Calculated properties

We ran HSEsol on the (100) face of Ge2 Ni1 Sr1 in Cmmm (10.3 Å film) (remark: doubtful: it includes the strain energy of another functional's geometry) and found that its surface energy σ is 1.03 J m⁻². We ran GGA-PBEsol on the (11-20) face of Ca4 Mg1 Te5 in R-3m (8.8 Å film) and found that its electron affinity χ is 2.90 eV. We ran HSE06 hybrid DFT on a neutral vacant Pb site (site 2 of 2) in In1 Li1 O6 Pb2 in R3 (30-atom cell, from the pure elements) (remark: doubtful: it includes the strain energy of another functional's geometry) and found that its E_form is 9.42 eV. When Ga1 Ru1 Sr2 in R3m is calculated with HSE06 hybrid DFT, the bulk modulus B_0 is 26 GPa. When the (10-10) surface of HfCuZn in P-62m (17.5 Å film) is calculated with HSE12, the theoretical bandgap is 0.00 eV. When Sn substituting for Al in Al1 As3 In7 Sb5 in P3m1 (1 in 4) is calculated with r2SCAN+D3(BJ) (remark: doubtful: the moment doesn't fit the electron count, so bands are partly filled on this k-mesh), the total magnetization of the cell is 0.651 μ_B and the largest on-site spin moment is 0.109 μ_B. We ran GGA-PBEsol on the (111) face of Rh3 Ti1 in Pm-3m (11.0 Å film) and found that its electron work function is 4.79 eV. When Be1 Hg3 S2 Te2 in Cm is calculated with HSE12+SOC (remark: doubtful: the k-mesh, or the interpolation on it, may be too coarse), the theoretical bandgap is 0.38 eV. When Br1 Rh1 Te1 in R3m is calculated with rVV10, the bulk modulus B_0 is 36 GPa. We ran GGA-PBEsol on C2 In2 Ti1 V3 in P3m1 and found that its lattice parameter a is 3.005 angstrom and its cell length c is 13.64 angstrom. We ran AM05 on VZn7 in Fm-3m and found that its DOS within ~0.4 eV of E_F is 0.441 states/eV per atom. When Au substituting for Cu (site 3 of 3) in Ag1 Cu3 Zn4 in P4/mmm (1 in 12) is calculated with DFT-LDA, the DOS within ~0.4 eV of E_F is 0.254 states/eV per atom. We ran HSE06 hybrid DFT on N substituting for C (next to 5 Ti and 1 V) in C3 Ti2 V1 in I4/mmm (6.67% N) and found that its DOS within ~0.4 eV of E_F is 0.279 states/eV per atom. When the (10-11) face of Sb6 Ti6 Zr1 in P6/mmm (8.6 Å film) is calculated with r2SCAN meta-GGA, the DOS within ~0.2 eV of E_F is 0.804 states/eV per atom. When Si substituting for Bi (next to 3 S and 3 Te) in Bi3 S4 Sb3 Te5 in P1 (1 in 6) is calculated with HSE06+D3(BJ), the theoretical largest gap near E_F is 0.742 eV and the theoretical E_LUMO − E_HOMO is 0.000 eV. When W substituting for Nb in VTa2NbC4 in R-3m (1 in 4) is calculated with PET-OMat-S (machine-learned potential), the energy of substitution is 1.51 eV. We ran PET-OMat-S+D3(BJ) (machine-learned potential) on MgZnHg4Se6 in Cm and found that its bulk modulus B_0 is 49 GPa. We ran r2SCAN meta-GGA on the (100) face of Ag2 Sr1 Zn2 in P4/nmm (8.9 Å film) and found that its average nearest-neighbor distance is 2.735 angstrom, its film thickness measured between the outermost atomic centers is 6.918 angstrom and its minimum interatomic distance is 2.538 angstrom. We ran DFT-LDA on Ge substituting for Si in Ni2 Si2 U1 in Fmmm (1 in 12) (remark: doubtful: it includes the strain energy of another functional's geometry) and found that its energy of substitution is 0.53 eV. When the (11-20) surface of W2Al in P-3m1 (6.6 Å film) is calculated with SevenNet-l3i5 (machine-learned potential), the surface energy σ is 2.73 J m⁻². When Na substituting for Y in AlB2-type YB₂ (1 in 8) is calculated with r2SCAN meta-GGA, the lattice parameter a is 3.273 angstrom, the cell length c is 3.884 angstrom, the mean dopant-site bond length (CN = 12) is 2.724 angstrom and the ΔV_atom/V_atom is -1.134 %. We ran HISS+SOC on the (100) face of Ag1 La1 O1 in P4/nmm (12.0 Å film) (remark: doubtful) and found that its electron work function is 2.16 eV. When a neutral vacant Hf site in Hf1 Mg1 O3 in R-3 (40-atom cell, from the pure elements) is calculated with PET-OMat-S (machine-learned potential), the E_form is 15.17 eV. We ran LAK on Pt8In in I4/mmm (remark: doubtful: it includes the strain energy of another functional's geometry) and found that its E_form is -0.17 eV atom⁻¹.